Calculated properties

Compound; Symmetry; Functional; V/N [A^3/atom]
Hf2LiAsSe3; P-1; DFT (r2SCAN); 23
BeNi4B; P4/nbm; DFT (r2SCAN); 9
CdAs; I4/mmm; r2SCAN+rVV10; 29
Li7N2F; R-3m; DFT (PBE); 11
In2Rh3Li3; Pn-3m; DFT (r2SCAN); 15
BaICl (barium chloroiodide); P63/mmc; HSE06+D3; 34
SrRbSb; P4/nmm; DFT (r2SCAN); 46
filled skutterudite Ru4LaSb12; -; DFT (r2SCAN); 24